Within DFT (r2SCAN), Zr3SnO8 [I-42m] (remark: doubtful: the cell and its end members may not have kept one structure) is found to have a mixing enthalpy with respect to P42/nmc ZrO2 and P42/nmc SnO2 of -10.97 meV/atom.
SnZrO4 [I4_1/a] was studied in MACE-MPA-0 (machine-learned potential) (remark: doubtful: the cell and its end members may not have kept one structure), where its mixing enthalpy with respect to P42/nmc ZrO2 and P42/nmc SnO2 equals -16.03 meV/atom.
Sn3ZrO8 [I-42m] was studied in DFT (PBEsol) (remark: doubtful: the cell and its end members may not have kept one structure), where its mixing enthalpy with respect to P42/nmc ZrO2 and P42/nmc SnO2 equals -5.383 meV/atom.